AuK3O2TeTl2 (P-4m2)
functional: r2SCAN+D3(BJ)-ATM
remark: doubtful
hole conductivity effective mass (directional harmonic mean): 0.846 m0

AgKPRb (P2_1/m)
functional: MVS
remark: doubtful
hole conductivity effective mass (directional harmonic mean): 2.569 m0

CaF2I2Rb2 (I4/mmm)
functional: r²SCAN
hole conductivity effective mass (directional harmonic mean): 1.062 m0
GH: 13.72 GPa
Young's modulus (Voigt–Reuss–Hill average): 33.72 GPa
elastic tensor component C11: 49.28 GPa
elastic tensor component C12: 27.36 GPa

Pb3Ti2SnO9 (Cm), -1.5% uniaxial strain along [001]
functional: r²SCAN
hole conductivity effective mass (directional harmonic mean): 0.655 m0
strain energy Es: 2.289 meV per atom
stress along the uniaxial loading direction (positive for tension): -3.441 GPa

silver(I) dicyanamide (Pnma)
functional: r²SCAN
hole conductivity effective mass (directional harmonic mean): 1.217 m0

C6H10Cl4N4Pt (P-1), P = 2 GPa
functional: MS0
remark: doubtful
hole conductivity effective mass (directional harmonic mean): 3.984 m0

O6PtSrTe (P312)
functional: N12
hole conductivity effective mass (directional harmonic mean): 3.182 m0
GH: 49.41 GPa
Young's modulus (Voigt–Reuss–Hill average): 128.2 GPa
elastic tensor component C11: 226.2 GPa
elastic tensor component C12: 110.9 GPa

C2H4P4 (Cc), at 3 GPa
functional: DFT-LDA
hole conductivity effective mass (directional harmonic mean): 1.197 m0

Ba3Ca2Nb4O15 (P3m1)
functional: r²SCAN
hole conductivity effective mass (directional harmonic mean): 1.602 m0

CSe8Si3 (C2)
functional: r²SCAN
hole conductivity effective mass (directional harmonic mean): 1.133 m0
GH: 9.05 GPa
Young's modulus (Voigt–Reuss–Hill average): 23.57 GPa
isotropic Poisson ratio (VRH): 0.302
polycrystalline longitudinal sound velocity: 3.056 km s⁻¹

carbon dioxide (C2/c)
functional: r²SCAN
hole conductivity effective mass (directional harmonic mean): 3.303 m0

C4H4TlI3N2 (P-1)
functional: optPBE-vdW
remark: doubtful
hole conductivity effective mass (directional harmonic mean): 3.189 m0